the reaction SiHI2* → SiI2* + H* on Si-terminated Mo3Si(110) precovered with 11.8 Si per nm², 1.35 nm² cell by rev-vdW-DF2 (remark: this method missed its lab check on clean surfaces' barriers; the surface itself rearranges; an adsorbed state may be short-lived) -> reverse reaction barrier with respect to separately adsorbed products 0.99 eV
reaction NiCl2* + H* → NiCl* + HCl* on Ni-terminated δ-Ni2Si(100) (axes b < a < c) precovered with 11.5 H per nm², periodic surface cell of 1.05 square nanometres by r²SCAN+rVV10//rev-vdW-DF2 (remark: the same calculation in rev-vdW-DF2 missed its lab check on clean surfaces' barriers; an adsorbed state may be short-lived; the layer rearranges into a higher form than its reference, and a lower one may exist; the path's real top is probably higher; only an estimate, as no saddle converged) -> reverse reaction barrier with respect to separately adsorbed products 0.74 eV